DFT results

At the GGA-PBEsol level, CuAlSSe (0 1 0) (Cc) (15.3 Å thick film) shows a theoretical lowest direct band-gap energy E_dir of 1.613 eV.